Formula	Space group	System	Functional	Remark	Result
Al<sub>2</sub>PdLi	Fm-3m	r2SCAN structure	LAK + Boltzmann transport with a constant mean free path	not checked against measurements	Δρ<sub>⊥</sub>/ρ<sub>0</sub> (orbital, averaged over three axes, Bλ = 100 T·nm) 0.73 %; Δρ<sub>⊥</sub>/ρ<sub>0</sub> (orbital, averaged over three axes, Bλ = 1000 T·nm) 18 %; orbital Δρ/ρ (B ∥ I, three-axis average, Bℓ = 100 T nm) 0.35 %; orbital Δρ/ρ (B ∥ I, three-axis average, Bℓ = 1000 T nm) 15 %
cyclo[CH<sub>2</sub>CH<sub>2</sub>CH<sub>2</sub>CHCH] on Ru/Si-terminated RuSi(110) in the CsCl structure type	-	-	optB88-vdW//rev-vdW-DF2	the same calculation in rev-vdW-DF2 missed its lab check	adsorption energy, with more negative values meaning stronger binding -1.02 eV; E<sub>f</sub> (vs. CH<sub>4</sub>(g), H<sub>2</sub>(g)) 3.78 eV
amorphous Ga-Zn oxide (Ga:Zn = 5:1)	-	Ga atom (bonded to 4 O; 3.76 Å from the defect) at interstitial H (charge +1; as a hydroxyl; nearest metals Ga at 2.4 Å, Zn at 2.4 Å, Ga at 2.6 Å, Ga at 3.1 Å and Ga at 3.2 Å)	HSE06 on r2SCAN geometries	such values missed their lab check; a learned potential made the glass	⁷¹Ga quadrupolar coupling constant C_Q 23.4 MHz
polar orthorhombic (Pca21) Hf0.5Zr0.5O2 with Ti on 18.8% of the cation sites	-	stress-free, one quasi-random Hf13Zr13Ti6O64 cell	LDA	not checked against measurements; uncertain, as one strain is very soft	B<sub>VRH</sub> 202 GPa; shear modulus (Voigt–Reuss–Hill average) 107 GPa
gas-phase reaction ZrF3Cl → ZrF2Cl + F	-	-	r2SCAN-D4//PBE0-D3(BJ)	not checked against measurements	bond-breaking enthalpy at 298 K 645.0 kJ mol⁻¹
bare InP(110)	-	N atom (in C6H18HfN3; bonded to 2 C and Hf, and to In of the surface) of the adsorbed product of the step Hf(NMe2)4 → Hf(NMe2)3* + NMe2*, coverage 0.68 per nm²	HSE06 ΔSCF on r2SCAN+rVV10 geometries	its lab check passed, but had no case like this; the product may have lower forms	N 1s binding energy (referenced to the vacuum level of the adsorbate-free surface, calibrated to one measured line) 403.64 eV
gas-phase ion-pair formation e⁻ + Hf(OMe)4(OH2) → Hf(OMe)3(OH2)⁺ + OCH3⁻ + e⁻	-	-	B2GP-PLYP-D3(BJ)//ωB97X-D3(BJ)	not checked against measurements	0 K thermochemical limit for the reaction 8.05 eV
N_O in amorphous In-Ga oxide (In:Ga = 2:1)	-	at an O site originally bonded to Ga at 1.90 Å, In at 2.14 Å, In at 2.20 Å, In at 2.43 Å	r2SCAN	a learned potential made the glass; not checked against measurements, and a related check on crystals missed; one site in one model	transition level ε(+/−) measured from the VBM 1.03 eV
AlN:Lu (8.33 cat%), layered hexagonal structure with the layers fixed flat	-	stress-free, one quasi-random Al44Lu4N48 cell	r2SCAN	not checked against measurements	relative energy with respect to the wurtzite phase 211.7 meV per formula unit
fcc Ir(111)/TiN(001)/fcc Ir(111) junction with 2 atomic layers of rock-salt TiN	-	listed from the bottom up, matched at 16:11:16 surface cells, strained by up to 2.4%, each crystal's close-packed rows turned from the last one's by 4° then 4°, the two leads twinned	PBEsol	the same calculation in r2SCAN missed its lab check; an idealized interface	work of adhesion between the TiN and the upper Ir 2.03 J/m^2
amorphous Ga-Zn-O with Ga:Zn = 1:1	-	O atom (neighbours Ga at 1.84 Å (which has 4 O), Ga at 1.87 Å (4 O), Zn at 1.98 Å (3 O); 3.26 Å from the defect) at an O vacancy (charge +1; the missing O was bonded to 1 Ga and 2 Zn; nearest metals Zn at 1.6 Å, Zn at 2.0 Å, Ga at 2.8 Å, Ga at 3.2 Å and Ga at 3.4 Å)	r2SCAN	not checked against measurements; a learned potential made the glass; this form is never the stable one in HSE06	isotropic ¹⁷O hyperfine constant a<sub>iso</sub> -41.5 MHz; principal ¹⁷O HFCC (smallest in magnitude) -33.7 MHz; ¹⁷O HFC tensor principal value of intermediate magnitude -34.0 MHz; principal ¹⁷O HFCC (largest in magnitude) -56.7 MHz
PtAl2	Fm-3m	Cl trapped at a vacancy of Al, Cl next to 4 Pt and 6 Al	r2SCAN	-	d<sub>min</sub>(Cl-Pt) 2.66 angstrom; d<sub>min</sub>(Cl-Al) 3.04 angstrom; Cl offset from the closest perfect-lattice Al position (a vacancy) 0.00 angstrom
monoclinic hafnium dioxide	-	substitutional scandium impurity at the hafnium site, charge -1, no free-carrier scattering, 1e20 defects/cm³, 300 K, relaxation-time approximation	r2SCAN + T-matrix and Boltzmann transport	this method missed its lab check on dopants that give free carriers; the defect's scattering is probably a little low; the host's anharmonic force constants fit less well than usual	frequency up to which the spectral thermal conductivity integrates to 50% of κ<sub>lat</sub> 2.2 THz; MFP below which phonons contribute 50% of the lattice thermal conductivity 42 nm
the Sc-rich antiphase boundary on (1 0 0) with displacement vector 1/2[1 -1 0] in L12 Al3Sc	-	-	r2SCAN	-	excess volume per area (against the perfect crystal with as many atoms) 0.27 Å; minimum Al-Al distance 2.89 angstrom; closest Al-Sc approach 2.85 angstrom; minimum Sc-Sc distance 3.13 angstrom
CH<sub>3</sub>OH* → CH<sub>3</sub>O* + H* on the Al-terminated Al<sub>3</sub>Ti(110) surface	-	-	rev-vdW-DF2	-	transition-state O–H bond length for the bond being broken 1.32 angstrom; modulus of the imaginary harmonic frequency of the transition structure on a rigid slab 1280 cm^-1; total net Bader charge of the adsorbed species in the TS geometry -0.91 e; ΔZPE‡ (forward) -0.20 eV
amorphous MoO<sub>3</sub>, OH coverage 4.1 nm⁻² (native MoOx model)	-	reaction [C2H5O]* + Hf(NMe2)4 → NMe2* + [C2H5O]Hf(NMe2)3 (Hf(NMe2)4 = tetrakis(dimethylamido)hafnium) at a full inhibitor layer of ethanol (bound by EtOH + OH* → C2H5O* + H2O; 3.4 per nm²), 1.46 nm² cell	rev-vdW-DF2//r2SCAN+rVV10	not checked against measurements; from a constrained structure, not a true saddle; one patch of a glass that a learned potential made	E<sub>TS</sub> relative to the separated reactants -1.27 eV; E<sub>TS</sub> − E<sub>IS</sub>, with the adsorbed state as initial state (IS) 0.05 eV